Simulation summary

pyrochlore Y₂Ir₂O₇
functional: r2SCAN
volume: 11.9 Å³ per atom

Sr₂Bi₂S₅ [P-3m1]
functional: DD-RSH-CAM with spin-orbit coupling
calculated excess of the least direct gap over the band gap by DD-RSH-CAM: 0.00 eV

CaRhBi [Pnma], (100) surface
functional: r2SCAN+rVV10
surface energy: 0.99 J/m²

Hf₂AlN MAX phase [P6₃/mmc], dilute Cl impurity
functional: LDA
heat of solution of Cl on N's site: 0.46 eV
heat of solution of Cl on N's site at saturation: 3.04 eV
change of volume by one atom of Cl on N's site: 8.6 Å³

Tb₃NS₃ [Pnma]
functional: r2SCAN+D4
volume: 21.0 Å³ per atom

Ni₈Sn₇V(BO₃)₁₆ [R-3]
functional: r2SCAN+U
density: 5.07 g/cm³
energy above competing phases: 4 meV/atom

Co2VSi [Fm-3m]
functional: r2SCAN
volume: 11.2 Å³ per atom

Sc₂Ni₃Ru [P6₃/mmc]
functional: r2SCAN
remark: the magnetic order is undecided
largest atomic moment: 0.16 μB
magnetisation: 0.06 T
size of the spin polarisation at Fermi level: 20 %
lead of parallel spins over the best other order: 0.0 meV per magnetic atom

CuGa₂Te₄ [I-4], (101) surface plane
functional: r2SCAN
surface energy: 0.31 J/m²

ordered Hf₀.₂₅Ti₀.₇₅O₂ [P-1]
functional: r2SCAN+rVV10
volume: 10.1 Å³ per atom

Y₂Ru₂Si [C2/c]
functional: r2SCAN
formation energy: -0.62 eV per atom

FeCo₂Al₄ [I4/mmm]
functional: r2SCAN
magnetic moment: 0.03 μB per atom

Ba2Sc2O5 [Ima2], (310) surface
functional: r2SCAN+rVV10
surface energy: 1.29 J/m²

HfTi₂C₂ [R-3m]
functional: PBEsol
density: 7.72 g/cm³
energy above competing phases: 79 meV/atom
states at Fermi level: 0.46 per eV per atom

La₃Pt₄In₇ [C2/m]
functional: r2SCAN
formation energy: -0.88 eV per atom

CuScW2O8 [C2/c]
functional: r2SCAN
shear modulus: 53 GPa
Young's modulus: 142 GPa

ZnBe2S3 [Fdd2]
functional: r2SCAN+U, scaled to measurement
energy of Mn²⁺'s emission from r2SCAN+U: 2.08 eV

Li3GdI3Br3 [R3]
functional: HSE06
calculated least direct gap: 4.17 eV

ZrMo₂O₈ [C2/m], O self-interstitial (Oᵢ)
functional: the study of a defect in HSE06 (with r2SCAN+rVV10's lattice and size correction)
defect's donor level by HSE06, below the conduction-band bottom: 2.80 eV
defect's acceptor level by HSE06, above the valence-band top: 2.80 eV
defect's deepest level by HSE06, from the nearer band edge: 1.63 eV

Pd₁₃Hg₃ [I4/mmm]
functional: r2SCAN
bulk modulus: 164 GPa

Cu₁₆In₇SbO₃₂ [C2]
functional: r2SCAN+U
density: 7.04 g/cm³
energy above competing phases: 54 meV/atom

Nb₃Ni₂Si [Fd-3m]
functional: PBEsol
bulk modulus: 203 GPa

Ag8In8OTe15 [C2]
functional: r2SCAN
shear modulus: 13 GPa
Young's modulus: 36 GPa

CrOF [Pmmn]
functional: r2SCAN+U+rVV10
calculated least direct gap: 2.44 eV

K₄CrO₄ [P-1], (10-1) surface plane, slab: large
functional: RPBE
remark: relaxed again into space group C2/c, with a volume 13% larger than its try's
adsorption energy of OH by RPBE: -1.44 eV
adsorption energy of OOH by RPBE: 1.63 eV
adsorption energy of OH less that of OOH by RPBE: -3.075 eV

RuGe2 [C2/m]
functional: PBEsol
formation energy: -0.32 eV per atom

HfCl [Fm-3m]
functional: r2SCAN
magnetic moment: 0.00 μB per atom

Nb4Ge2C [Fd-3m], (331) surface
functional: r2SCAN
surface energy: 2.08 J/m²

U₂Re₃Si₅ [P4/mnc]
functional: r2SCAN
shear modulus: 88 GPa
Young's modulus: 226 GPa

Ti₄GeN₃ [P6₃/mmc]
functional: r2SCAN+rVV10
formation energy: -1.69 eV per atom

La₅GeSe₄ [I4/m]
functional: r2SCAN
remark: 93% if the elements aren't told apart
share of the equilibrium shape on its main form of face: 58 %

Sc₄PdZn₃ [P4/mmm]
functional: r2SCAN
calculated band gap: 0.00 eV